{"compound": "O at the Σ3 (111)[1-10] symmetric tilt grain boundary in fcc Al", "system": "one solute atom per 0.83 nm²", "method": "r2SCAN", "remark": "this method missed its lab check", "lowest segregation energy, referenced to an interstitial site in bulk Al (negative values favour segregation) [eV]": -0.01}